DFT results

* Cd4Mg3S6Se (R3m): PET-MAD-S 1.6 (machine-learned potential) softest optical mode frequency at q = 0 (negative if unstable) 24.31 cm⁻¹
* LuZrNO2 (Imma): MACE-MPA-0 (machine-learned potential) softest optical mode frequency at q = 0 (negative if unstable) -190.3 cm⁻¹
* rhombohedral Lu6MoO12: PET-OMAD-S (machine-learned potential) softest optical mode frequency at q = 0 (negative if unstable) 64.10 cm⁻¹
* CsRbNaYCl6 (F-43m), -0.8% biaxial strain in the (001) plane: GGA-PBEsol softest optical mode frequency at q = 0 (negative if unstable) -43.79 cm⁻¹, direction-averaged optical dielectric constant 2.810, directionally averaged long-wavelength refractive index 1.676, birefringence (ne − no) 0.000
* WMnFeGa (F-43m): GGA-PBEsol softest optical mode frequency at q = 0 (negative if unstable) 164.3 cm⁻¹
* C10H10I4N2Pt (C2/m): PET-MAD-S 1.6+D3(BJ) (machine-learned potential) softest optical mode frequency at q = 0 (negative if unstable) 31.62 cm⁻¹
* SrAlGeH (P3m1), biaxial ε∥ = -1%, (10-10) plane: GGA-PBEsol softest optical mode frequency at q = 0 (negative if unstable) 123.9 cm⁻¹
* PtGe2SSe2 (P3m1): GGA-PBEsol softest optical mode frequency at q = 0 (negative if unstable) -85.15 cm⁻¹
* Li2CdSiTe4 (I-42m): GGA-PBEsol softest optical mode frequency at q = 0 (negative if unstable) 37.63 cm⁻¹
* Al2Hf2O7 (C2/m): MACE-MPA-0 (machine-learned potential) softest optical mode frequency at q = 0 (negative if unstable) -42.83 cm⁻¹
* Mg2ZrGeN4 (P2/m): PET-OMat-S (machine-learned potential) softest optical mode frequency at q = 0 (negative if unstable) -140.5 cm⁻¹
* Cd3SbBr3 (Pm): GGA-PBEsol softest optical mode frequency at q = 0 (negative if unstable) 20.55 cm⁻¹
* Cr4FeCoAl6 (Amm2): PET-OMat-S (machine-learned potential) (remark: not the ground state) softest optical mode frequency at q = 0 (negative if unstable) 102.9 cm⁻¹
* Ba5Zn6 (P-6m2): GGA-PBEsol softest optical mode frequency at q = 0 (negative if unstable) 40.44 cm⁻¹
* MnVO4 (Pmc2_1): CHGNet 0.3.0 (machine-learned potential) softest optical mode frequency at q = 0 (negative if unstable) -109.6 cm⁻¹
* Ag2Se3 (R-3m): rVV10 softest optical mode frequency at q = 0 (negative if unstable) -53.52 cm⁻¹
* C4H6N4O4 (R-3), 2 GPa: r²SCAN+D3(BJ) softest optical mode frequency at q = 0 (negative if unstable) 50.22 cm⁻¹
* YTaN2O (Fmmm): MACE-MPA-0 (machine-learned potential) softest optical mode frequency at q = 0 (negative if unstable) -180.4 cm⁻¹
* AgLi2AcBi2 (P-3m1): SevenNet-0 (machine-learned potential) softest optical mode frequency at q = 0 (negative if unstable) 26.75 cm⁻¹
* Ti5Ni3 (Im-3m): HSE12s softest optical mode frequency at q = 0 (negative if unstable) -111.5 cm⁻¹
* PtPdCo3 (Imm2): EAM (force field) softest optical mode frequency at q = 0 (negative if unstable) 80.94 cm⁻¹
* PtCo3Ni (R3m): GGA-PBEsol softest optical mode frequency at q = 0 (negative if unstable) 71.07 cm⁻¹
* Mg2Cd2ZnSe5 (Cm): MACE-MPA-0 (machine-learned potential) softest optical mode frequency at q = 0 (negative if unstable) 38.61 cm⁻¹
* IFCl2 (P-1): rVV10 softest optical mode frequency at q = 0 (negative if unstable) 40.81 cm⁻¹